Computed values

| Compound | Case | Method | Remark | Calculated bandgap (at the transition state) [eV] |
|---|---|---|---|---|
| ZrO₂:Er (Pca2₁, 6.25% cation-site substitution, 1.56% of O sites vacant for charge balance) | (001) epitaxial film, biaxial strain of +2%, alloy modelled by one Zr₃₀Er₂O₆₃ SQS, spatially uniform switching via a tetragonal structure | HSE06 on r2SCAN+rVV10 geometries | the tetragonal structure is no minimum here, so the path may pass by others; 4f levels left out | 5.2 |